DFT results

1. KErTe2 [R-3m, rhombohedral], (10-14) surface plane, outermost layer Te, subsurface KEr: r²SCAN+rVV10 (remark: 4f levels left out) tensile surface stress averaged over directions 0.4 N/m
2. D03 Fe3Co [Fm-3m], dilute W solute: r²SCAN (remark: it replaces Co) heat of solution at saturation 0.79 eV, change of volume 4.2 Å³ per solute atom, solute moment -0.7 μB
3. zinc-blende CdTe [F-43m], Ag on Cd's site next to As on Te's site: HSE06 binding energy (positive if they attract) (Ag_Cd(0) + As_Te(-1) → Ag_Cd–As_Te(-1)) 0.27 eV, binding energy (positive if they attract) (Ag_Cd(-1) + As_Te(-1) → Ag_Cd–As_Te(-2)) -0.56 eV
4. KSb2Se4 [P-1, triclinic], (011) surface plane, outermost layer Se, subsurface Se and K: r²SCAN+rVV10 tensile surface stress averaged over directions -0.1 N/m
5. Ca2Ge7O16 [P-4b2, tetragonal], point defect Ge_i: r²SCAN with HSE06 band edges (remark: further charges may be stable) transition level above valence band (+4/+2) 1.89 eV, transition level below conduction band (+4/+2) 3.17 eV, transition level above valence band (+2/0) 3.68 eV, transition level below conduction band (+2/0) 1.38 eV
6. Mg8ZnN6 [P63/mcm], (11-20) surface, ending in Mg6N3 over Mg4Zn2N6, from the bulk band edges: r²SCAN ionization energy 4.03 eV
7. Cu3GaAl2Se6 [C2, monoclinic], point defect Si_Ga: DD-RSH-CAM (remark: further charges may be stable) transition level above valence band (+1/-1) 2.21 eV, transition level below conduction band (+1/-1) 0.39 eV
8. ordered Hg0.75Zn0.25S [P-43m, cubic]: r²SCAN+rVV10 with HSE06 band edges n type limit below conduction band -0.59 eV